Task: estimate the DFT (PBEsol) result for Ti3C2 in Immm, #71.
Answer: ρph(300 K) along the most conductive axis 15.53 micro-ohm cm, maximum-to-minimum directional resistivity ratio 1.86, ρph(77 K) from Ziman's resistivity formula 1.02 micro-ohm cm, phonon-limited TCR at 300 K 0.49 % per K, electron momentum relaxation time at 300 K (Drude model) 16.5 fs and DFT-PBEsol intraband plasma frequency 3.94 eV

Task: estimate the DFT (PBEsol) result for RhHgCd in Pmmm, #47.
Answer: ρph(300 K) along the most conductive axis 4.26 micro-ohm cm, maximum-to-minimum directional resistivity ratio 2.03, ρph(77 K) from Ziman's resistivity formula 1.10 micro-ohm cm, phonon-limited TCR at 300 K 0.35 % per K, electron momentum relaxation time at 300 K (Drude model) 30.0 fs and DFT-PBEsol intraband plasma frequency 5.46 eV

Q: What does DFT (PBEsol) give for CaMgGa3 in I-4m2, #119?
A: The ρph(300 K) along the most conductive axis is 13.31 micro-ohm cm, the maximum-to-minimum directional resistivity ratio is 1.80 and the square-wire resistivity ρ (w = 8 nm, T = 300 K) is 30.0 micro-ohm cm.

Task: estimate the DFT (PBEsol) result for L12 zirconium trialuminide in Pm-3m, #221.
Answer: ρph(300 K) along the most conductive axis 9.25 micro-ohm cm, maximum-to-minimum directional resistivity ratio 1.00, ρph(77 K) from Ziman's resistivity formula 0.97 micro-ohm cm, phonon-limited TCR at 300 K 0.39 % per K, electron momentum relaxation time at 300 K (Drude model) 11.7 fs and DFT-PBEsol intraband plasma frequency 6.72 eV